Compound; Symmetry; System; Functional; Remark; Result
SiH₃Cl* on CsCl-structured RuSi(110), Ru/Si-terminated, precovered with 7.2 Cl nm⁻²; -; in-plane cell area 0.97 nm²; rev-vdW-DF2; the layer rearranges into a higher form than its reference, and a lower one may exist; "adsorbate net charge from Bader charge analysis 0.15 e; adsorbate-induced work function change 0.00 eV; highest-frequency harmonic mode of the adsorbate 2218 cm⁻¹"
HfO₂/Si(001); -; "O atom (bonded to 1 H at 0.96 Å and 2 Hf at 2.11 to 2.19 Å; bonded to the added H; 2.3 Å into the amorphous HfO2 from the interface) at an O vacancy with added 2 H (charge +2; 1.4 Å into the amorphous HfO2 from the interface) in a stack"; HSE06; "one small model of the interface; the passivant doesn't stay bonded at the defect"; IAO atomic charge of oxygen in the electronic ground state -0.75 e
bixbyite In2O3; Ia-3; Ga on In's site next to Ga on In's site, in its lowest form at each charge; DD-r2SCAN; "the supercell may bias an open shell's anisotropy; not checked against measurements"; "lowest of the three principal elastic dipole components, charge +1, Fermi level pinned to the VBM (positive = lattice dilation) -17.7 eV; intermediate principal value of the elastic dipole tensor (positive = expansive) for charge state +1, Fermi level at the VBM -15.2 eV; P1 in the +1 charge state for EF = Ev (elastic dipole principal values ordered P1 ≥ P2 ≥ P3, positive for dilatation of the crystal) -13.9 eV"
Al vacancy near the interface of a Si₃N₄ layer on the polar faces of Al₀.₂₅Ga₀.₇₅N; -; at 5.8 Å into Al₀.₂₅Ga₀.₇₅N off interface 1, the Al₀.₂₅Ga₀.₇₅N (0001) metal-polar face bordering Si₃N₄, with bonds to 4 N; TASK; "one site in one model; a metastable level in HSE06; the defect moves or rebonds away from this site; the same calculation in HSE06 missed its lab check"; energy of the +3/+2 transition level relative to the valence-band edge of Al₀.₂₅Ga₀.₇₅N 0.78 eV
wurtzite AlN; P63mc; C on N's site next to Hf on Al's site, charge +1, spin 1/2, about C3v symmetry, nucleus: C with 3 Al at 1.97 Å and 1 Hf at 2.09 Å, part of the defect and with the most spin; r2SCAN on HSE06 geometries; in a test radical the isotropic part was over 25% off the all-electron value; "¹³C Fermi contact term a 98.9 MHz; dipolar ¹³C hyperfine coupling constant T (A∥ = a_iso + 2T) 59.2 MHz"
otherwise H-covered Si(110); -; band of the Si-Cl stretch of Cl bonded to Si (one mode per cell) at the reacting site before the step Cl* + H* → HCl(g) (at two bonded surface atoms (Si-Cl and Ge-H)), 1.3 nm² cell; rev-vdW-DF2; not checked against measurements; IR intensity per cell with the field normal to the surface 14 km/mol
O vacancy near an interface of the HfO₂/SiO₂/Si(001) stack; -; 1.7 Å into amorphous SiO₂ from interface 3 (second SiO₂/HfO₂ interface), site bonded to 2 Si; TASK; "one site in one model; a metastable level in HSE06; not converged with the cell's size; the same calculation in HSE06 missed its lab check"; Et − Ev (+2/+1), Si 0.76 eV
Al₂SbAs; P4̄m2; point defect Ag_Al, ordered alloy; HSE06; "spin-orbit coupling matters here, and is left out; less sure for a partly filled d or f shell"; "charge-state transition level (-/2-) referenced to the VBM 0.97 eV; charge-state transition level (-/2-) under the CBM 0.37 eV"
GaN; -; In_Ga-Mn_Ga complex, charge -1, spin 5/2, about Cs symmetry, nucleus: Mn with 4 N at 2.06 to 2.07 Å, part of the defect and with the most spin; r2SCAN on HSE06 geometries; -; integrated spin magnetization in the atom's Voronoi volume 4.466 electrons
a single W adatom on one layer of pseudomorphic Zn on Cu(111); -; -; transition-state theory on r2SCAN+rVV10; "not checked against measurements; the adatom is metastable, as it's lower once it enters or rearranges the surface; functionals disagree on its spin; the added element's arrangement is assumed; the prefactor is assumed, and may be tenfold off"; "rate constant kex(25 °C) per path for exchange with a surface atom 0.011 s⁻¹; rate constant kex(100 °C) per path for exchange with a surface atom 13 s⁻¹; rate constant kex(250 °C) per path for exchange with a surface atom 42000 s⁻¹; rate constant kex(400 °C) per path for exchange with a surface atom 4.1e+06 s⁻¹"
decomposition of adsorbed MoBr₄ to adsorbed MoBr₃ and adsorbed Br on silicon-terminated tetragonal MoSi₂(112) with 6.5 preadsorbed bromine atoms per square nanometer; -; in-plane cell area 1.24 nm²; harmonic transition-state theory on rev-vdW-DF2; "this method missed its lab check on clean surfaces' barriers; the layer has a lower arrangement that the search missed; the saddle has no imaginary mode on a rigid slab; the surface itself rearranges; the layer rearranges into a higher form than its reference, and a lower one may exist; getting through the layer probably has a higher barrier; may be too fast, as any rise to the separated fragments isn't counted"; common logarithm of the reaction probability per surface collision from the gas phase at 300 °C, layer blocking not included -16.0
non-crystalline Ga-Zn oxide of metal composition Ga:Zn = 1:2; -; "H atom (neighbours Zn at 1.59 Å (which has 3 O), Zn at 1.65 Å (3 O); nearest O at 2.64 and 2.68 Å) at an O vacancy holding one H (charge -1; as H on metal; the missing O was bonded to 1 Ga and 3 Zn; nearest metals Ga at 1.7 Å, Zn at 1.9 Å, Zn at 2.1 Å, Zn at 2.3 Å and Ga at 3.5 Å)"; LAK on r2SCAN geometries; "such values missed their lab check, which had only other elements; a learned potential made the glass; metals trap two of the electrons, and in HSE06 such forms are almost never as stable as charge +1"; "²H quadrupolar coupling constant (C_Q) 0.074 MHz; quadrupolar asymmetry 0.46"
Si₀.₅Ge₀.₅(100)-(2×1):H (one H per dimer atom); -; etch step (*Ge)(*Si)(*SiH)GeH + H2O(g) → (*Ge)(*Si)GeH(OH) + *SiH2 (H2O breaking the Ge-Si dimer bond), at the reacting Ge, whose initial neighbours H, Si, Si and Ge sit at 1.54, 2.40, 2.46 and 2.44 Å, with cleavage of the 2.46 Å bond, lateral cell area 1.22 nm²; transition-state theory on r2SCAN+rVV10; "this method missed its lab check on barriers; one random arrangement of the alloy"; "log₁₀ of the barrier-crossing rate (s⁻¹ per free site) from the gas phase at 25 °C and 1 Torr -18.9; log₁₀ of the barrier-crossing rate (s⁻¹ per free site) from the gas phase at 250 °C and 1 Torr -9.5; log₁₀ of the barrier-crossing rate (s⁻¹ per free site) from the gas phase at 600 °C and 1 Torr -4.3; log base 10 of the per-second reaction rate constant of the adsorbed species at 25 °C -13.2; log base 10 of the per-second reaction rate constant of the adsorbed species at 250 °C -2.4"
monoclinic HfO2; P21/c; Mg on Hf's site next to W on Hf's site, charge +1, spin 1/2, about C1 symmetry, nucleus: O with 3 Hf at 2.04 to 2.18 Å, 2.75 Å from the atom with the most spin; HSE06; this charge is never the stable one; "isotropic ¹⁷O HFCC -8.49 MHz; ¹⁷O anisotropic hfi parameter (A∥ − a)/2 -6.92 MHz; ¹⁷O quadrupolar coupling constant CQ 1.25 MHz; η_EFG 0.85; integrated spin magnetization in the atom's Voronoi volume 0.038 electrons; atomic s spin population ρs (PAW sphere) 0.001 electrons"
α-Al₂O₃; -; Ga_Al-V_Al complex, charge -1, spin 1, about C1 symmetry, nucleus: Ga with 6 O at 1.81 to 2.19 Å, part of the defect, 6.56 Å from the atom with the most spin; PBEsol on HSE06 geometries; -; "nuclear quadrupole coupling constant (NQCC) of gallium-69 -16.7 MHz; integrated spin magnetization in the atom's Voronoi volume 0.001 electrons"
hydroxylated wurtzite ZnO(101̄0) with 3.0 terminal OH, 3.0 bridging OH and 3.0 H₂O per nm²; -; "Si atom (in Cl3Si; bonded to 3 Cl, and to O of the surface) of the adsorbed product of the step O-H* + SiCl4 → O-SiCl3* + HCl, adsorbate coverage of 0.75 per nm²"; HSE06 ΔSCF on r2SCAN+rVV10 geometries; "its lab check passed, but had no case like this; the product may have lower forms"; EB(Si 2p3/2) (adsorbate-free surface E_vac = 0, calibrated to one experimental line) 108.00 eV